A surface O atom (bonded to H and Si, and to Mg of the adsorbate; 0.1 Å below the adsorbate-free surface's top heavy atom) beside the adsorbed product of the step Mg-O-H* + Hf(NMe2)4 → Mg-O-Hf(NMe2)3* + HNMe2 (earlier: MgCp2 binds at O-H and loses Cp as CpH, then H2O replaces the grafted group's Cp with OH, releasing CpH) on low-cristobalite SiO₂ (101) facet terminated by single silanols at 4.9/nm² (surface coverage 0.61 nm⁻²) was studied in r²SCAN+rVV10 (remark: the product may have lower forms), where its length of the O–H bond equals 0.97 Å, its length of the O–Si bond equals 1.67 Å and its oxygen–magnesium bond distance to the adsorbate equals 2.08 Å.